formula  symmetry  case  theory  remark  surface energy [J/m²]
La6Al7  R-3m  (10-11)-oriented surface, film 5.0 angstroms in thickness  r²SCAN+rVV10  -  1.12
V9Ir  C2/m  (100)-oriented surface, film 12.0 angstroms in thickness  HSE  doubtful: it includes the strain energy of another functional's geometry  3.49
CdZn2Se3  P3m1  (11-20)-oriented surface, film 4.1 angstroms in thickness  GGA-PBEsol  -  0.29
HfZrRuRh  F-43m  (110) surface, 4.6 Å film  GGA-PBEsol  -  1.88
Mg3RhPt2  P-3m1  (10-10) surface, 7.6 Å film  LDA  doubtful: it includes the strain energy of another functional's geometry  2.02
LaYAg2  Fm-3m  (110) surface, 7.8 Å film  r²SCAN+SOC  doubtful: it includes the strain energy of another functional's geometry  0.94
SrAu2AgZn2  P-3m1  (10-10)-oriented surface, film 11.6 angstroms in thickness  PET-MAD-S 1.6 (machine-learned potential)  -  1.04
Zr4NiGa  P4/mcc  (101)-oriented surface, film 6.1 angstroms in thickness  HSE  doubtful: it includes the strain energy of another functional's geometry  1.77
TiVAs  P4/nmm  (100)-oriented surface, film 8.9 angstroms in thickness  HSE  doubtful: it includes the strain energy of another functional's geometry  2.18
PtAg5  P-62m  (10-10) surface, 8.5 Å film  GGA-PBEsol  -  1.19
Mg3MnO4  I4/mmm  (100) surface, 6.4 Å film  r²SCAN+rVV10  not the ground state; doubtful: it includes the strain energy of another functional's geometry  1.13
K2CdGeSe4  I-42m  (100) surface, 11.9 Å film  r²SCAN  -  0.25
Sc4ZrAg  P4/mmm  (110)-oriented surface, film 9.0 angstroms in thickness  SG4  doubtful: it includes the strain energy of another functional's geometry  1.27
MgPd5Al4  P4/mmm  (110)-oriented surface, film 8.6 angstroms in thickness  HSEsol  doubtful: it includes the strain energy of another functional's geometry  1.46
Pb3Se2Te  P2/m  (110)-oriented surface, film 7.6 angstroms in thickness  mBEEF  doubtful: it includes the strain energy of another functional's geometry  0.27
Cs3GaF6  R-3  (11-20)-oriented surface, film 13.4 angstroms in thickness  GGA-PBEsol  -  0.22